Simulation summary

Compound & Case & Functional & Remark & Result \\
\hline
a-In–Ga–Zn–O with cation ratio In:Ga:Zn = 5:1:6 & In atom (neighbours O at 2.12, 2.14, 2.17, 2.27, 2.33 and 2.41 Å; nearest metal Zn at 3.02 Å), pristine structure from quench run 4 & LAK ΔSCF on r2SCAN geometries & not checked against measurements; a learned potential made the glass & indium 3d core-level binding energy minus its mean value in the film without defects 0.06 eV \\
HCHO/H(1 ML, fcc)/Ru(0001) & 0.99 intact molecules per nm² & r2SCAN+rVV10 & at best metastable, as a reacted form is lower in r2SCAN+rVV10 & deformation energy of the surface 0.01 eV; adsorbate deformation energy 0.00 eV; interaction energy (E_int) of the distorted fragments, adsorbate and surface -0.25 eV; nonlocal dispersion contribution to the adsorption energy -0.15 eV; change in zero-point energy upon adsorption 0.03 eV; highest normal-mode wavenumber of the adsorbate in the harmonic approximation 2923 cm⁻¹ \\
bcc W(110) / Mo-terminated A15 Mo3Si(001) junction & bottom-up sequence, lattice matching 20:6 (surface cells), largest strain 1.7%, in-plane rotation of close-packed rows 10° per successive crystal & r2SCAN & this method missed its lab check; an idealized interface; a lower structure may exist & work of adhesion between the lower W and the upper Mo₃Si 5.11 J m-2 \\
a-InGaZnO₄ at a low density of 5.53 g/cm³ & Ga atom (bonded to 4 O; 3.65 Å from the defect) at an O vacancy (charge 0; the missing O was bonded to 3 In and 1 Zn; nearest metals In at 1.7 Å, Zn at 2.0 Å, In at 2.5 Å, In at 2.9 Å and In at 2.9 Å) & r2SCAN & not checked against measurements; a learned potential made the glass; with the core hole its sign may differ & initial-state Ga 1s core-level binding energy shift relative to the Ga average in the defect-free film 0.21 eV; initial-state Ga 1s core-level shift (CLS) from the same atom's binding energy in the pristine structure -0.04 eV \\